First-principles data

Crystal  Space group  Case  Theory  E_f of a 5 nm particle (ML-relaxed slabs, no DFT relaxation) [eV/atom]
B2 LiMg  Pm-3m  face: (1 0 0)  r²SCAN, with faces that PET-OMat relaxed and DFT didn't  0.045